Hf6NiPd5Ga6 in P3, far pair by PET-OMat-S (machine-learned potential) => interaction energy of the pair (negative for attraction) -0.030 eV
CdIn5Ga2As6Sb2 in Cm, far pair by r²SCAN-L (remark: doubtful: it includes the strain energy of another functional's geometry) => interaction energy of the pair (negative for attraction) 0.006 eV
MgGa₅AlN₂P₅ in P1, dopants on mutually distant sites by WC (remark: doubtful: it includes the strain energy of another functional's geometry) => interaction energy of the pair (negative for attraction) -1.040 eV
Cd₂₅Fe₂S₂₇ in I4mm, intermediate pair configuration by r2SCAN (remark: doubtful: the reference from which the result counts may be unsound) => interaction energy of the pair (negative for attraction) -0.173 eV
Pd6Se7Cl in P21/m, middle pair by HISS (remark: doubtful: it includes the strain energy of another functional's geometry) => interaction energy of the pair (negative for attraction) -0.709 eV
La₃Rh₁₈Ga₂Si₁₀ in C2, dopants on mutually distant sites by rev-vdW-DF2 (remark: doubtful: it includes the strain energy of another functional's geometry) => interaction energy of the pair (negative for attraction) 0.048 eV
Cd₄Zn₃SeS₆ in C2, dopants on nearby sites by optB88-vdW (remark: doubtful: it includes the strain energy of another functional's geometry) => interaction energy of the pair (negative for attraction) -0.014 eV
Mg₁₁AuZn₂Ga₂ in P1, intermediate pair configuration by BEEF-vdW (remark: doubtful: it includes the strain energy of another functional's geometry) => interaction energy of the pair (negative for attraction) -0.105 eV
AgAu5Zn3Ga6 in P31m, middle pair by r2SCAN (remark: doubtful: the cell, or its vacuum, may be too small for this result) => interaction energy of the pair (negative for attraction) -0.019 eV
W2Mo2Si6GeC9 in R3m, middle pair by PET-OMAD-S (machine-learned potential) (remark: doubtful: the cell's symmetry or starting geometry may have kept it from a lower structure) => interaction energy of the pair (negative for attraction) -2.091 eV
WAu₉Sn₂ in P1, dopants on nearby sites by HSE06 (remark: doubtful: it includes the strain energy of another functional's geometry) => interaction energy of the pair (negative for attraction) -1.722 eV
Zn₂₅Fe₂Se₂₇ in I4̄m2, intermediate pair configuration by r²SCAN+rVV10 (remark: doubtful: it includes the strain energy of another functional's geometry) => interaction energy of the pair (negative for attraction) -0.348 eV